First-principles data

| Formula | Symmetry | Case | Theory | Remark | Result |
|---|---|---|---|---|---|
| CuLa$_{3}$ | Imm2 | neutral La antisite on the Cu site, cell size N$_{atoms}$ = 36 | DFT-PBEsol | - | average displacement of first-nearest-neighbor atoms away from the defect site 0.212 angstrom; maximum change in position of a host atom 0.264 angstrom |
| UNi4Zn | F-43m | Cu substituting for Zn, 1 in 4 | MS-PBEl | - | DOS within ~0.4 eV of E$_{F}$ 1.284 states/eV per atom |
| Sc$_{4}$C$_{2}$F(11$\bar{2}$0) surface | R$\bar{3}$m | 6.6 Å thick layer | hybrid DFT (HSE06) | doubtful: it includes the strain energy of another functional's geometry | surface formation energy 1.7 J/m² |
| Sn$_{7}$Si$_{5}$ | Pm | neutral Si-site vacancy (site 4 of 5), silicon-rich, 24 atoms/cell | TM | doubtful: it includes the strain energy of another functional's geometry | defect formation energy 1.4 eV |
| Mo$_{6}$CaTe$_{6}$ | P$\bar{6}$ | neutral Ca antisite on the Mo site (site 1 of 2), 26-atom supercell, referenced to the pure elements | DFT (r2SCAN) | - | defect formation energy 0.2 eV |
| SrPd2InSi | P4/nmm | neutral Pd interstitial, 30-atom cell | r2SCAN-L | - | DOS within ~0.4 eV of E$_{F}$ 0.500 states/eV per atom |
| ZnSc$_{2}$N | Cmcm | - | PET-MAD-S 1.6 (machine-learned potential) | - | bulk modulus B$_{0}$ 103 GPa |
| Ag3In2GaSe6 | C2 | Zn substituting for In (site 1 of 3), 1 in 4 | hybrid DFT (HSE06) | - | calculated HOMO-LUMO energy gap ΔE$_{HL}$ 0.000 eV |
| Ba3SiI2 | Fddd | (010) surface, 10.4 Å film | hybrid DFT (HSE06) | - | calculated energy band gap 0.8 eV |
| YScGe2 | Pmc21 | - | PET-OMAD-S (machine-learned potential) | - | VRH shear modulus G 54.18 GPa; VRH Young's modulus 134.6 GPa; ν$_{VRH}$ 0.242; polycrystalline longitudinal sound velocity 5.291 km/s; transverse acoustic velocity v$_{T}$ in polycrystalline form 3.086 km/s; Debye temperature from elastic constants 373.1 K |
| Ni$_{3}$Rh$_{3}$Nb$_{2}$ | Pmmm | neutral O at an interstitial site, cell size N$_{atoms}$ = 32 | vdW-DF3-opt2 | - | DOS within ~0.4 eV of E$_{F}$ 0.653 states/eV per atom |
| AlGa$_{5}$As$_{5}$Sb | Cm | P replacing Sb, 1-in-4 replacement | r2SCAN-L | doubtful: it includes the strain energy of another functional's geometry | substitution energy -0.7 eV |
| InAl3P4 | Pm | neutral In-on-P antisite (site 1 of 4), 32-atom cell | DD-r2SCANH | - | calculated HOMO-LUMO energy gap ΔE$_{HL}$ 0.867 eV; net μ$_{spin}$ per cell 2 μ_B; maximum spin magnetic moment on a single atom 0.253 μ_B |
| Ga$_{5}$In$_{2}$As$_{2}$Sb$_{5}$ | Imm2 | neutral Ga-site vacancy (site 2 of 3), cell size N$_{atoms}$ = 28 | r2SCAN+SOC | - | calculated HOMO-LUMO energy gap ΔE$_{HL}$ 0.000 eV |
| In$_{3}$PAs$_{2}$(10$\bar{1}$0) surface | P$\bar{3}$m1 | 6.8 Å thick layer | MACE-MPA-0 (machine-learned potential) | - | surface formation energy 0.4 J/m² |
| AuMgCa$_{4}$ | F$\bar{4}$3m | Ag replacing Mg, 1-in-4 replacement | DFT (r2SCAN) | - | lattice constant a 14.54 angstrom; average of the 12 shortest interatomic distances from the doping site 3.481 angstrom; volumetric strain based on volume per atom -1.949 % |